Computed values

r²SCAN predicts that the Hf-Pb compound Hf3Pb (Pm-3m) has a density of 14.00 g/cm^3, an average nearest-neighbor distance of 3.146 Å, an a-axis lattice constant of 4.449 Å and an average Hf-site bond length (12 nearest neighbors) of 3.146 Å. GGA-PBEsol gives the Fe-Ru compound FeRu2 (P21/m) a density of 11.44 g/cm^3, an average nearest-neighbor distance of 2.576 Å, an a-axis lattice constant of 3.635 Å, a lattice parameter b of 3.705 Å, a unit-cell parameter c of 5.848 Å and an angle β between the conventional lattice vectors a and c of 108.1 °. r²SCAN gives Sn4Zn2S3Se3 (C2/m) a density of 5.521 g/cm^3, an average nearest-neighbor distance of 2.715 Å, an a-axis lattice constant of 20.81 Å, a lattice parameter b of 3.929 Å, a unit-cell parameter c of 7.291 Å and an angle β between the conventional lattice vectors a and c of 108.7 °. r²SCAN gives the barium iron iridium germanide Ba2FeIr4Ge3 (P-4m2) a density of 11.04 g/cm^3, an average nearest-neighbor distance of 2.671 Å, an a-axis lattice constant of 4.277 Å, a unit-cell parameter c of 10.83 Å and an average Ba-site bond length (16 nearest neighbors) of 3.389 Å. r²SCAN gives Cu2PbSnSeTe3 (Ama2) a density of 6.148 g/cm^3, an average nearest-neighbor distance of 2.619 Å, an a-axis lattice constant of 8.819 Å, a lattice parameter b of 9.332 Å, a unit-cell parameter c of 12.01 Å and an average Pb-site bond length (4 nearest neighbors) of 3.072 Å. r²SCAN predicts that the lanthanum zinc cadmium silicide La6Zn4CdSi (Cmmm) has a density of 6.342 g/cm^3, an average nearest-neighbor distance of 3.185 Å, an a-axis lattice constant of 5.314 Å, a lattice parameter b of 16.05 Å, a unit-cell parameter c of 7.584 Å and an average La-site bond length (14 nearest neighbors) of 3.490 Å. GGA-PBEsol gives tin (Sn) (Cmcm) a density of 7.330 g/cm^3, an average nearest-neighbor distance of 3.123 Å, an a-axis lattice constant of 4.452 Å, a lattice parameter b of 4.455 Å, a unit-cell parameter c of 5.423 Å and an average Sn-site bond length (6 nearest neighbors) of 3.140 Å. As measured, Sn (A5, I41/amd) has a density of 7.3 g/cm³ (298 K). r²SCAN gives the Cd-Au-Sn compound CdAuSn (F-43m) a density of 10.08 g/cm^3, an average nearest-neighbor distance of 2.840 Å, an a-axis lattice constant of 6.558 Å and an average Cd-site bond length (4 nearest neighbors) of 2.840 Å. r²SCAN predicts that antiperovskite La3InN (+1.5% isotropic strain within the (001) plane) has a density of 6.537 g/cm^3, an average nearest-neighbor distance of 2.791 Å, a shortest La nearest-neighbour distance of 2.548 Å, a longest La–neighbour distance in the first coordination sphere of 2.608 Å and an out-of-plane strain normal to (001) of -0.822 %. Experiment gives unstrained La3InN (cubic, Pm-3m) a density of 6.821 g/cm³ (calculated from X-ray lattice parameter). r²SCAN gives Ga4SbAs3 (P63mc) a density of 5.358 g/cm^3, an average nearest-neighbor distance of 2.482 Å, an a-axis lattice constant of 8.157 Å, a unit-cell parameter c of 6.727 Å and an average As-site bond length (4 nearest neighbors) of 2.471 Å. r²SCAN gives Ga4PAsBiSb (Pm) a density of 5.753 g/cm^3, an average nearest-neighbor distance of 2.484 Å, an a-axis lattice constant of 7.224 Å, a lattice parameter b of 4.179 Å, a unit-cell parameter c of 13.90 Å and an angle β between the conventional lattice vectors a and c of 100.1 °. GGA-PBEsol gives Ti3NbO8 (Cmmm) a density of 5.374 g/cm^3, an average nearest-neighbor distance of 2.083 Å, an a-axis lattice constant of 6.798 Å, a lattice parameter b of 9.658 Å, a unit-cell parameter c of 3.431 Å and an average Ti-site bond length (8 nearest neighbors) of 2.093 Å. GGA-PBEsol gives the Pu-Lu-Co compound Pu4LuCo3 (I4/mcm) (remark: doubtful) a density of 14.80 g/cm^3, an average nearest-neighbor distance of 2.665 Å, an a-axis lattice constant of 10.13 Å, a unit-cell parameter c of 5.804 Å and an average Lu-site bond length (6 nearest neighbors) of 2.784 Å. r2SCAN+rVV10 gives Mo2SbTe3 (P-3m1) a density of 7.979 g/cm^3, an average nearest-neighbor distance of 2.784 Å, an a-axis lattice constant of 3.404 Å, a unit-cell parameter c of 28.89 Å and an average Mo-site bond length (6 nearest neighbors) of 2.777 Å. HSE06+D3 gives Sn4H6Cl10Ge4 (P-1) a density of 2.900 g/cm^3, an average nearest-neighbor distance of 1.965 Å, an a-axis lattice constant of 6.688 Å, a lattice parameter b of 9.998 Å, a unit-cell parameter c of 9.952 Å and a Sn-site bond distance averaged over the first neighbor shell of 1.701 Å. r²SCAN predicts that the Pd-Zn compound Pd2Zn3 (P-3m1) has a density of 8.538 g/cm^3, an average nearest-neighbor distance of 2.533 Å, an a-axis lattice constant of 4.223 Å, a unit-cell parameter c of 5.149 Å and a Zn-site bond distance averaged over the first neighbor shell of 2.751 Å. r²SCAN predicts that Cd2PbSiAs4 (I-42m) has a density of 5.856 g/cm^3, an average nearest-neighbor distance of 2.488 Å, an a-axis lattice constant of 5.950 Å, a unit-cell parameter c of 12.17 Å and an average Pb-site bond length (4 nearest neighbors) of 2.779 Å. r2SCAN+D3(BJ) gives WTi2S4Se2 (P-6m2) a density of 5.208 g/cm^3, an average nearest-neighbor distance of 2.464 Å, an a-axis lattice constant of 3.319 Å, a unit-cell parameter c of 18.91 Å and an average Ti-site bond length (6 nearest neighbors) of 2.432 Å. GGA-PBEsol predicts that the scandium copper aluminum oxide ScCu3AlO6 (R3m) has a density of 4.972 g/cm^3, an average nearest-neighbor distance of 1.924 Å, an a-axis lattice constant of 3.187 Å, a unit-cell parameter c of 40.84 Å and an average Cu-site bond length (4 nearest neighbors) of 1.949 Å. GGA-PBEsol predicts that NbSTe (F-43m) has a density of 5.860 g/cm^3, an average nearest-neighbor distance of 2.571 Å, an a-axis lattice constant of 10.46 Å and an average Nb-site bond length (6 nearest neighbors) of 2.649 Å. HSE predicts that Cd4SiGe3N8 (P-4) has a density of 6.601 g/cm^3, an average nearest-neighbor distance of 1.927 Å, an a-axis lattice constant of 4.880 Å, a unit-cell parameter c of 8.534 Å and an average Cd-site bond length (4 nearest neighbors) of 2.270 Å. r²SCAN gives galena (lead sulfide) (Fm-3m) (+1% isotropic strain within the (110) plane) a density of 7.360 g/cm^3, an average nearest-neighbor distance of 2.991 Å, a shortest S nearest-neighbour distance of 2.991 Å, a longest S–neighbour distance in the first coordination sphere of 3.017 Å and an out-of-plane strain normal to (110) of -0.748 %. Experimentally, unstrained PbS (cubic, Fm-3m) has a density of 7500 kg/m³ (299 K). r²SCAN predicts that the Co-Bi compound Co3Bi (I4/mmm) has a density of 11.24 g/cm^3, an average nearest-neighbor distance of 2.708 Å, an a-axis lattice constant of 3.889 Å, a unit-cell parameter c of 7.539 Å and an average Co-site bond length (12 nearest neighbors) of 2.722 Å. r²SCAN gives Zr2SiC (P63/mmc) a density of 5.695 g/cm^3, an average nearest-neighbor distance of 2.446 Å, an a-axis lattice constant of 3.325 Å, a unit-cell parameter c of 13.56 Å and an average Zr-site bond length (3 nearest neighbors) of 2.313 Å.